GaZr3N (Pm-3m, cubic) by r²SCAN → atomic volume 17.4 Å³ per atom
TaTiLaO6 (P312, trigonal) by r2SCAN, of the electrons alone, at long wavelengths → birefringence Δn 0.209, index of refraction 2.132
cubic BaSnO3 (Pm-3m), (210) surface by r²SCAN → surface formation energy 1.41 J/m2
Au6TiLi (Fm-3m, cubic) by r²SCAN → E_form -0.26 eV atom⁻¹
CdHgAs2P2 (P4_1, tetragonal), (113) slab by r²SCAN (remark: perhaps lowered by a distortion) → surface formation energy 0.52 J/m2
NiPb8Si6O21 (R-3c, rhombohedral) by r²SCAN → shear elastic modulus 34 GPa, elastic modulus 83 GPa
Sc3AsSe3 (I4_132, cubic) by r2SCAN+rVV10 → atomic volume 22.9 Å³ per atom
Zr3ON (R-3) by linear response in r2SCAN → electron-phonon coupling parameter λel-ph 0.64
GaBa3N3 (Pnma, orthorhombic), temperature: 900, bands: hse06, carriers: electrons, doping: 19 by perturbation theory (r2SCAN) → electronic dielectric constant supplied to AMSET 6.4
WInBiO6 (Pna2_1, orthorhombic) by HSE → theoretical energy gap 3.64 eV
ScBiGeTe4 (Pnma, orthorhombic) by r²SCAN → magnetic moment 0.00 μB per atom
TaZr3Sc3N8 (R-3m, rhombohedral) by r²SCAN → E_form -1.90 eV atom⁻¹